Computed values

When a (100)-oriented surface of LaRhSi3 in I4mm (4.3 Å film) is calculated with PBE, the mean distance to the nearest neighbour is 2.558 Å, the distance between the film's outermost nuclei is 2.380 Å and the shortest distance between two atoms is 2.392 Å.
When a (11-20)-oriented surface of h-BN-type MgO (3.5 Å film) is calculated with PBE, the mean distance to the nearest neighbour is 1.970 Å, the distance between the film's outermost nuclei is 1.771 Å and the shortest distance between two atoms is 1.970 Å.
We ran PBE on a (001)-oriented surface of ordered RuGe0.5Si0.5 in P21 (14.5 Å film) and found that its mean distance to the nearest neighbour is 2.416 Å, its distance between the film's outermost nuclei is 13.57 Å and its shortest distance between two atoms is 2.335 Å.
We ran PBE+D3(BJ) on a 2D sheet of Bi2Te3 in R-3m (1 layer) and found that its mean distance to the nearest neighbour is 3.089 Å, its height between the outermost atoms is 7.577 Å and its lattice constant a is 4.339 Å.
When a (110)-oriented surface of RuIrGaAl in P4mm (8.5 Å film) is calculated with PBEsol, the mean distance to the nearest neighbour is 2.550 Å, the distance between the film's outermost nuclei is 6.663 Å and the shortest distance between two atoms is 2.523 Å.
When a (010)-oriented surface of CdBiO2Br in P21/m (8.4 Å film) is calculated with PBEsol, the mean distance to the nearest neighbour is 2.240 Å, the distance between the film's outermost nuclei is 6.613 Å and the shortest distance between two atoms is 2.078 Å.
When a (11-20)-oriented surface of Ga2NP in P3m1 (3.5 Å film) is calculated with r2SCAN, the mean distance to the nearest neighbour is 1.939 Å, the distance between the film's outermost nuclei is 2.713 Å and the shortest distance between two atoms is 1.824 Å.
When a (11-20)-oriented surface of B2NP in P3m1 (4.3 Å film) is calculated with PBE, the mean distance to the nearest neighbour is 1.601 Å, the distance between the film's outermost nuclei is 3.540 Å and the shortest distance between two atoms is 1.438 Å.
We ran PBEsol on a (010)-oriented surface of FeNiB2 in Amm2 (5.7 Å film) and found that its mean distance to the nearest neighbour is 1.906 Å, its distance between the film's outermost nuclei is 4.171 Å and its shortest distance between two atoms is 1.751 Å.
When a (001)-oriented surface of FeB-type YNi (10.8 Å film) is calculated with PBEsol, the mean distance to the nearest neighbour is 2.589 Å, the distance between the film's outermost nuclei is 9.511 Å and the shortest distance between two atoms is 2.427 Å.
When a (010)-oriented surface of HgPb2Sn in Cm (5.1 Å film) is calculated with PBEsol, the mean distance to the nearest neighbour is 3.062 Å, the distance between the film's outermost nuclei is 3.279 Å and the shortest distance between two atoms is 2.916 Å.
When the (11-20) surface of Nb2CN in P-6m2 (7.4 Å film) is calculated with PBEsol, the mean distance to the nearest neighbour is 2.128 Å, the distance between the film's outermost nuclei is 5.755 Å and the shortest distance between two atoms is 2.025 Å.
We ran PBEsol on a (100)-oriented surface of ordered Ti0.5Zr0.5 in Pmmn (10.7 Å film) and found that its mean distance to the nearest neighbour is 2.850 Å, its distance between the film's outermost nuclei is 9.222 Å and its shortest distance between two atoms is 2.761 Å.
When a sheet of Sn2BiSb3Te8 in Pm (2 layers) is calculated with rev-vdW-DF2, the mean distance to the nearest neighbour is 3.071 Å, the height between the outermost atoms is 25.09 Å and the mean spacing of the layers is 13.91 Å.
When a (010)-oriented surface of PdAg2ZnAl4 in Amm2 (5.9 Å film) is calculated with PBEsol, the mean distance to the nearest neighbour is 2.527 Å, the distance between the film's outermost nuclei is 5.158 Å and the shortest distance between two atoms is 2.463 Å.
When a 2D sheet of 2H-CdI2 (3 layers) is calculated with PBE+D3(BJ), the mean distance to the nearest neighbour is 3.001 Å, the height between the outermost atoms is 17.18 Å and the mean spacing of the layers is 6.853 Å.